{"compound": "wurtzite AlN with Mg and Zr substituting for 25% and 25% of all cations, respectively, and confined to every second (0001) plane", "system": "relaxed lattice, Al₂₄Mg₁₂Zr₁₂N₄₈ simulation cell", "method": "PBEsol", "static k value perpendicular to the c-axis at fixed strain": 11.17, "ε∥(0) for E ∥ c at fixed strain": 13.69}
{"compound": "cation-deficient wurtzite ZnO with 6.25% of cation sites vacant to compensate Y on 12.5% of cation sites", "system": "no applied stress, one SQS realization with cell contents Zn₃₉Y₆O₄₈", "method": "LDA", "remark": "not checked against measurements", "static k value perpendicular to the c-axis at fixed strain": 11.63, "ε∥(0) for E ∥ c at fixed strain": 11.21}
{"compound": "cation-deficient wurtzite Zn₀.₆₇Mg₀.₃₃O with 6.25% of cation sites vacant to compensate Sc on 12.5% of cation sites", "system": "no applied stress, one SQS realization with cell contents Zn₂₃Mg₁₆Sc₆O₄₈", "method": "PBEsol", "remark": "not checked against measurements", "static k value perpendicular to the c-axis at fixed strain": 8.17, "ε∥(0) for E ∥ c at fixed strain": 12.03}